## Langmuir–Hinshelwood step IrF6* + B* → IrF5* + BF* on the (211) surface of Ir precovered with 3.7 B per nm², 1.09 nm² cell
r²SCAN+rVV10//rev-vdW-DF2 results
remark: the same calculation in rev-vdW-DF2 missed its lab check on clean surfaces' barriers; the barrier may be too high, as the path starts above the reactants' lowest state
activation barrier with respect to the separately adsorbed reactants: 0.78 eV